HfZrO4 (P-1), Pd on Hf's site, an ordered alloy by r²SCAN with HSE06 band edges (remark: less sure for a partly filled d or f shell; the host's gap may be too narrow) → (-2/-3) defect level above the top of the valence band 4.25 eV, (-2/-3) defect level below the bottom of the conduction band 1.13 eV, (-3/-4) defect level above the top of the valence band 4.87 eV, (-3/-4) defect level below the bottom of the conduction band 0.51 eV